gaseous Ru(SiH3)(CO)2, name: dicarbonyl(silyl)ruthenium / ωB97M-V//ωB97X-D3(BJ) (remark: not checked against measurements) / adiabatic ionization energy (rearranged cation) 6.97 eV